Computed values

(Y,Ta)-codoped Hf0.5Zr0.5O2 in the non-polar Pbcn phase, with Y on 12.5% and Ta on 12.5% of cation sites, stress-free, one quasi-random Hf12Zr12Y4Ta4O64 cell / r²SCAN (remark: not checked against measurements) / shortest edge of the pseudocubic cell: 4.967 Å / middle edge of the pseudocubic cell: 5.244 Å / longest edge of the pseudocubic cell: 5.742 Å
the reaction CH2CH* → CH2C* + H* on Al/Ir-terminated IrAl(110) / rev-vdW-DF2 / C-H distance in the transition state (breaking bond): 1.51 Å / magnitude of the transition state's imaginary frequency (rigid slab): 646 cm-1 / net Bader charge on the adsorbate in the transition state: -0.85 e / zero-point correction to the forward barrier: -0.12 eV
adsorption system of BCl3 on hydroxylated HfO2(001) (monoclinic phase), 7.6 bridging OH nm^-2, coverage 0.95 per nm², intact / r2SCAN+rVV10 / shortest bond from adsorbate Cl to surface Hf: 2.73 Å / shortest bond from adsorbate B to surface O: 1.41 Å / shortest hydrogen bond (O-H···Cl, from the surface's H to the acceptor): 2.05 Å / largest change in B-Cl bond length on adsorption: 0.226 Å
Al2O3 (amorphous, 7.2 surface OH per nm²), surface Al atom (bonded to 5 O, and to O of the adsorbate; 2.0 Å below the adsorbate-free surface's top heavy atom) beside intact adsorbed EtOH, coverage 0.90 per nm² / PBEsol ΔSCF on r2SCAN+rVV10 geometries (remark: one small patch, and a learned potential made the glass; the surface is metastable, as it has a lower form) / core-level Al 2p3/2 binding-energy shift (relative to the substrate's own line): 0.77 eV
melt-quenched amorphous InGaZnO4 (quench rate 3 K/ps), Ga atom (bonded to 4 O; 2.76 Å from the defect) at an O vacancy holding two H (charge 0; as two H on metals; the missing O was bonded to 1 In, 1 Ga and 1 Zn; nearest metals Zn at 2.1 Å, In at 2.1 Å, Zn at 2.7 Å, Ga at 3.0 Å and Ga at 3.1 Å) / LAK on r2SCAN geometries (remark: such values missed their lab check; a learned potential made the glass) / quadrupole coupling C_Q of ⁷¹Ga: 28.5 MHz
indium zinc oxide (amorphous, 1 In per 2 Zn), In atom (neighbours O at 2.13, 2.14, 2.15, 2.15, 2.27 and 2.36 Å; nearest metal Zn at 3.08 Å; 6.1 Å from the defect) at an O vacancy holding one H (charge 0; as H on metal; the missing O was bonded to 4 Zn; nearest metals Zn at 1.7 Å, Zn at 1.8 Å, Zn at 2.3 Å, Zn at 3.2 Å and Zn at 3.4 Å) / r²SCAN (remark: a learned potential made the glass; this form is never the stable one in HSE06) / net s spin on the atom (in its PAW sphere): 0.001 electrons / net p spin on the atom (in its PAW sphere): 0.000 electrons / net d spin on the atom (in its PAW sphere): 0.000 electrons
CCHCHCCHC* → CCHCHC* + CHC* on Co(0001) / r2SCAN+rVV10//rev-vdW-DF2 (remark: the same calculation in rev-vdW-DF2 missed its lab check; its magnetic state may differ from rev-vdW-DF2's; the saddle has no imaginary mode on a rigid slab; the barrier may be too low, as DFT didn't follow the whole path) / activation barrier from the adsorbed reactant: 0.97 eV
AlN(10-10), with one F on each top Al and one H on each top N, Hf atom (bonded to 4 Cl, and to 2 F of the surface) of intact adsorbed HfCl4, coverage 1.08 per nm² / HSE06 ΔSCF on r2SCAN+rVV10 geometries (remark: not checked against measurements; less sure for a transition metal in a compound) / core-level Hf 4f7/2 binding-energy shift (relative to Hf bonded to 4 Cl in gaseous HfCl4): -1.16 eV